DFT results

Crystal  Symmetry  System  Functional  Closest O-Rh contact [Å]
metallic rhodium (Rh)  Fm-3m  substitutional-interstitial Mn-O pair (Mn on the Rh site), separated by 4.19 Å, 1 host atom adjacent to both, 4 Rh around O, 108-site supercell  r²SCAN  1.91